DFT-PBEsol gives a neutral v<sub>Mg</sub> center (6-fold site) in GeMg<sub>2</sub>O<sub>6</sub>Si (P1) (30-atom cell, from the pure elements) a defect formation energy of 5.28 eV.
DFT-PBEsol gives a neutral As<sub>i</sub> center in As<sub>2</sub>In<sub>6</sub>PSb<sub>3</sub> (Cm) (24-atom cell, from the pure elements) (remark: doubtful: it relaxed to a cell whose proportions differ from the given one's by over 8%) a defect formation energy of 1.91 eV.
r2SCAN+rVV10 predicts that a neutral H<sub>i</sub> center in GaRh<sub>5</sub>S<sub>8</sub> (F222) (28-atom cell, from the pure elements) has a defect formation energy of -0.32 eV.
r2SCAN+SOC predicts that a neutral Cu<sub>Ag</sub> center in AgCu<sub>2</sub>Mg (I-4m2) (32-atom cell, from the pure elements) (remark: doubtful: it includes the strain energy of another functional's geometry) has a defect formation energy of 0.02 eV.
DFT-PBEsol predicts that a neutral C<sub>i</sub> center in C<sub>2</sub>GeSi<sub>3</sub> (P-4m2) (48-atom cell, from the pure elements) (remark: doubtful) has a defect formation energy of 2.41 eV.
optB86b-vdW predicts that a neutral Cu<sub>i</sub> center in Mg<sub>2</sub>N<sub>2</sub>Zn (C2/m) (40-atom cell, from the pure elements) (remark: doubtful: it includes the strain energy of another functional's geometry) has a defect formation energy of 1.96 eV.
PET-OMat-S (machine-learned potential) gives a neutral v<sub>Co</sub> center in CCo<sub>2</sub>FeSc (P4/mmm) (30-atom cell, from the pure elements) a defect formation energy of 0.99 eV.
DFT-PBEsol gives a neutral v<sub>Te</sub> center in Cd<sub>2</sub>Mg<sub>2</sub>S<sub>3</sub>Te (R3m) (32-atom cell, from the pure elements) a defect formation energy of 2.67 eV.
DFT-PBEsol gives a neutral O vacancy (site 2 of 3) in Sr2AlBiO6 (P21/c) (40-atom cell, from the pure elements) a defect formation energy of 1.96 eV.
DFT-r2SCAN predicts that a neutral O interstitial in SrN6 (Fddd) (56-atom cell, N-rich) has a defect formation energy of 0.90 eV.
DFT-PBEsol gives a neutral O interstitial in Na2AcBiSe4 (P2/m) (32-atom cell, from the pure elements) a defect formation energy of -1.10 eV.
PET-OMat-S (machine-learned potential) predicts that a neutral B<sub>i</sub> center in CaIr<sub>4</sub>Y (F-43m) (24-atom cell, from the pure elements) has a defect formation energy of 1.44 eV.
HSE06+D3(BJ) gives a neutral S<sub>As</sub> center in arsenic monosulfide (AsS) (C2/m) (36-atom cell, As-rich) (remark: doubtful: it includes the strain energy of another functional's geometry) a defect formation energy of 1.55 eV.
DFT-r2SCAN gives a neutral Sn-on-Zn antisite (site 1 of 2) in Zn2SnSiN4 (I-4) (40-atom cell, from the pure elements) a defect formation energy of 3.89 eV.
DFT (LDA) gives a neutral v<sub>Te</sub> center (site 1 of 2) in S<sub>2</sub>SbTe<sub>3</sub>Y<sub>6</sub> (C2/m) (36-atom cell, from the pure elements) (remark: doubtful: it includes the strain energy of another functional's geometry) a defect formation energy of 4.09 eV.
SevenNet-0 (machine-learned potential) gives a neutral Cu<sub>Pd</sub> center in Cu<sub>5</sub>Pd<sub>4</sub> (Immm) (27-atom cell, Cu-rich) a defect formation energy of -0.05 eV.